| formula | space group | method | result |
|---|---|---|---|
| GaHfSe | P4/nmm | r²SCAN | quadrupole coupling size (Hf) 328 MHz; highest NQR line (Hf) 70.4 MHz; field gradient Vzz (Se) -3.29 ×10²¹ V/m²; field gradient's asymmetry (Se) 0.00 |
| Ca2Cu4GeP3 | P-4m2 | r²SCAN | quadrupole coupling size (Ge) 88.1 MHz; highest NQR line (Ge) 14.7 MHz |